[PBEsol+D3] BaMg3Te4 in Pm-3m: calculated band gap = 0.00 eV
[hybrid DFT (HSE06)] FrNaSe in P4/nmm: calculated band gap = 2.54 eV
[hybrid DFT (HSE06)] AlGa₂MgSr in I4̄m2: calculated band gap = 0.00 eV
[PBEsol+DMFT] L21 AlMnRh₂: calculated band gap = 0.00 eV
[hybrid DFT (HSE06)] AcLaRb₂Se₄ in P2/m: calculated band gap = 3.15 eV
[hybrid DFT (HSE06)] LaScTa2O8 in C2, -3% biaxial strain in the (100) plane, other dimensions held: calculated band gap = 5.41 eV
[hybrid DFT (HSE06)] CGe₄Si₃ in P3m1: calculated band gap = 0.00 eV
[evGW@r²SCAN] BaCa₂O₄Zn in Cmmm: calculated band gap = 4.44 eV